First-principles data

substitutional P at a Si dangling-bond site back-bonded to three N atoms near the SiO₂/Si₃N₄ interface, distance from interface 1 into the amorphous Si₃N₄: 6.8 Å by TASK (remark: one site in one model; the same calculation in HSE06 missed its lab check) → trap energy ET − EV for the +2/0 transition, with respect to the a-Si₃N₄ valence band 1.20 eV, trap energy ET − EV for the 0/-2 transition, with respect to the a-Si₃N₄ valence band 2.78 eV